## HfTiN2 (space group P4/mmm), 1 + 1 superlattice
MACE-MPA-0 (machine-learned potential) results
E_form: -1.78 eV atom⁻¹

## D022 niobium trialuminide, under uniaxial strain of +1% in the [110] direction
DFT-PBE results
density of electronic states g(E) within roughly 0.2 eV on either side of the Fermi level: 0.135 states/eV per atom
ΔE vs. the undeformed cell: 1.422 meV per atom
uniaxial stress σ (positive in tension): 2.816 GPa

## Hf2NbCN2 (space group P3m1, No. 156), cell parameters taken from Hf2ZrCN2
DFT (LDA) results
density of electronic states g(E) within roughly 0.2 eV on either side of the Fermi level: 0.307 states/eV per atom

## Ti3NbN4 (space group Pm-3m, No. 221)
DFT-PBE results
minimum optical phonon frequency ω_min at the Γ point (imaginary modes negative): 190.1 1/cm